Q: What does DFT-r2SCAN give for cobalt gallium arsenide (Co₅Ga₂As) in Pbam?
A: The N_3d(E_F) of Co in states/(eV·Co atom) is 0.58, the N_4s(E_F) of Ga in states/(eV·Ga atom) is 0.026, the N_4p(E_F) of Ga in states/(eV·Ga atom) is 0.12, the N_4s(E_F) of As in states/(eV·As atom) is 0.019 and the N_4p(E_F) of As in states/(eV·As atom) is 0.10.

Task: estimate the DFT-r2SCAN result for DyPtGa in Pnma.
Answer: N_5d(E_F) of Dy in states/(eV·Dy atom) 0.54, N_5d(E_F) of Pt in states/(eV·Pt atom) 0.20, N_4s(E_F) of Ga in states/(eV·Ga atom) 0.043 and N_4p(E_F) of Ga in states/(eV·Ga atom) 0.54

Q: What does DFT-r2SCAN give for yttrium magnesium nickel germanide (YMgNi₂Ge₂) in P3̄m1?
A: The N_4d(E_F) of Y in states/(eV·Y atom) is 0.63, the N_3d(E_F) of Ni in states/(eV·Ni atom) is 0.56, the N_4s(E_F) of Ge in states/(eV·Ge atom) is 0.020 and the N_4p(E_F) of Ge in states/(eV·Ge atom) is 0.47.

Q: What does r²SCAN+rVV10 give for InCu₂Bi₂O₄Te₂ in I4/mmm?
A: The N_6s(E_F) of Bi in states/(eV·Bi atom) is 0.019, the N_6p(E_F) of Bi in states/(eV·Bi atom) is 0.045, the N_3d(E_F) of Cu in states/(eV·Cu atom) is 0.20, the N_5s(E_F) of In in states/(eV·In atom) is 0.00, the N_5p(E_F) of In in states/(eV·In atom) is 0.001 and the N_2p(E_F) of O in states/(eV·O atom) is 0.018.